First-principles data

When Ga3AgLu2 [P3m1] is calculated with r²SCAN, the net magnetic moment μ is 0.00 μB per atom.
When ErSi (erbium monosilicide) [Cmcm] is calculated with r²SCAN (remark: 4f moments left out), the net magnetic moment μ is 0.00 μB per atom.
We ran r²SCAN on Al2Cu2Sr3O5S2 [I4/mmm] and found that its net magnetic moment μ is 0.00 μB per atom.
We ran r²SCAN on MoNb2MgB4 [P3m1] and found that its net magnetic moment μ is 0.00 μB per atom.
When CaThB2N4 [R32] is calculated with r²SCAN, the net magnetic moment μ is 0.00 μB per atom.
We ran r²SCAN on Fe6Al2H [Fm-3m] and found that its net magnetic moment μ is 1.61 μB per atom.
We ran r²SCAN on pyrite-type zinc disulfide and found that its net magnetic moment μ is 0.00 μB per atom.
We ran r²SCAN on ZrSi2N4 [R-3m] and found that its net magnetic moment μ is 0.00 μB per atom.